1. Ba1 O9 Sr2 Zr3 (space group P-3m1): PBEsol (remark: doubtful) m_h* (harmonic average over directions) 1.256 m0
2. Ge1 O8 Si3 (space group P2/m): GLLB-SC m_h* (harmonic average over directions) 1.472 m0
3. In2PAs (space group R3m): r2SCAN+D3(BJ) m_h* (harmonic average over directions) 0.103 m0, Hill shear modulus 31.60 GPa, Hill-averaged Young's modulus 81.60 GPa, second-order elastic constant C11 114.3 GPa, second-order elastic constant C12 43.95 GPa
4. GeSi7 (space group R3m), +0.8% biaxial strain in the (0001) plane: GFN1-xTB (tight binding) m_h* (harmonic average over directions) 0.303 m0
5. WSSe (space group P-6m2), -3% biaxial strain in the (0001) plane: LDA+SOC m_h* (harmonic average over directions) 0.611 m0
6. Cd1 Hg2 Te3 (space group C2): PBE+D3(BJ) m_h* (harmonic average over directions) 0.524 m0
7. I2 K4 O1 (space group I4/mmm): PBE (remark: doubtful: the differences between the cells may be largely numerical noise or rounding) m_h* (harmonic average over directions) 1.732 m0
8. CsRbH2 (space group P4/mmm): r²SCAN m_h* (harmonic average over directions) 0.521 m0, Hill shear modulus 10.26 GPa, Hill-averaged Young's modulus 24.96 GPa, second-order elastic constant C11 48.05 GPa, second-order elastic constant C12 -2.18 GPa
9. Hf2 O6 Sn1 (space group P-3m1): PW91 m_h* (harmonic average over directions) 0.985 m0
10. antifluorite Na2O, [001]–[110] shear strain: +4.5%: r2SCAN+D3(BJ) (remark: doubtful) m_h* (harmonic average over directions) 1.751 m0
11. SnSi5Ge6 (space group Cm), -0.5% uniaxial strain along [010]: rev-vdW-DF2 m_h* (harmonic average over directions) 0.128 m0
12. Cd1 S2 Se2 Zn3 (space group P3m1): PBE m_h* (harmonic average over directions) 0.292 m0
13. Ca1 La2 S4 (space group I-42d), biaxially strained by -2% in the (001) plane: PBEsol (remark: doubtful) m_h* (harmonic average over directions) 0.788 m0
14. Hf1 O8 Sn3 (space group C2/m), under biaxial strain of +2.4% in the (001) plane, other dimensions fixed: PBEsol m_h* (harmonic average over directions) 1.616 m0, energy relative to the unstrained structure 18.87 meV per atom, mean in-plane stress σ_∥ (positive = tensile) 10.15 GPa
15. BiPb2TaO6 (space group Pmm2): r²SCAN (remark: doubtful) m_h* (harmonic average over directions) 1.499 m0
16. Mo1 S1 Se1 (space group P-6m2), biaxially strained by -0.75% in the (0001) plane: GFN1-xTB (tight binding) (remark: doubtful: it relaxed to a cell whose proportions differ from the given one's by over 8%) m_h* (harmonic average over directions) 1.501 m0, energy relative to the unstrained structure 1.141 meV per atom, mean in-plane stress σ_∥ (positive = tensile) -1.303 GPa